## Pd<sub>2</sub>PtCoSi<sub>4</sub> (space group Pm)
DFT (PBE) results
⟨d⟩ from the Pd site to its 10 NNs: 2.666 Å